Calculated properties

PBE+U gives the Sr-Eu-Au-Sn compound Sr2EuAu8Sn3 (#58) a lattice parameter along the a axis of 9.757 angstrom, a lattice constant b of 14.42 angstrom and a lattice parameter c of 4.753 angstrom.

DFT (LDA) gives Te-I (+0.75% [1-100]/[11-20] shear strain) a lowest optical phonon frequency at Γ (imaginary shown as negative) of 79.15 cm-1.